First-principles data

At the r²SCAN level, orthorhombic MnUO4 (#60) shows a modulus of rigidity of 57 GPa and a Young's modulus of 153 GPa. According to r²SCAN, trigonal RhTi3V4S14 (#143) has a modulus of rigidity of 42 GPa and a Young's modulus of 103 GPa. At the r2SCAN+rVV10 level, Cd4SeS3 (Pm-3m) shows a modulus of rigidity of 39 GPa and a Young's modulus of 101 GPa. At the r²SCAN level, rhombohedral PdTiF6 (#148) shows a modulus of rigidity of 22 GPa and a Young's modulus of 49 GPa. At the r2SCAN+rVV10 level, NaLi10Ca4NbSi4S20 (I-42m) shows a modulus of rigidity of 19 GPa and a Young's modulus of 49 GPa. At the r²SCAN level, tetragonal Zr2AgH3 (#123) shows a modulus of rigidity of 26 GPa and a Young's modulus of 74 GPa. At the r2SCAN+rVV10 level, monoclinic PrC12Br2 (#12) shows a modulus of rigidity of 64 GPa and a Young's modulus of 156 GPa. At the r²SCAN level, ScNi2P2 (Pnma) shows a modulus of rigidity of 52 GPa and a Young's modulus of 139 GPa. According to r²SCAN, SnSi2O6 (C2) has a modulus of rigidity of 24 GPa and a Young's modulus of 59 GPa. According to r²SCAN, monoclinic Na2Sr4(O2)5 (#12) has a modulus of rigidity of 37 GPa and a Young's modulus of 95 GPa. At the r²SCAN level, Zn2Ga4Se5S3 (Cm) shows a modulus of rigidity of 29 GPa and a Young's modulus of 73 GPa. According to r2SCAN+rVV10, tetragonal In2Te5 (#87) has a modulus of rigidity of 17 GPa and a Young's modulus of 40 GPa. At the r2SCAN+rVV10 level, monoclinic Ca3In4O9 (#12) shows a modulus of rigidity of 68 GPa and a Young's modulus of 178 GPa. Experiment gives Ta4AlC3 (P63/mmc) a shear modulus of 132 GPa (β, 413 MAX phase) and a Young's modulus of 324 GPa (β, 413 MAX phase). At the r²SCAN level, Ta4AlC3 MAX phase shows a modulus of rigidity of 159 GPa and a Young's modulus of 393 GPa. According to r²SCAN, hexagonal Re3Pt4 (#176) has a modulus of rigidity of 142 GPa and a Young's modulus of 373 GPa. According to r²SCAN, monoclinic CaLaN3 (#8) has a modulus of rigidity of 48 GPa and a Young's modulus of 123 GPa.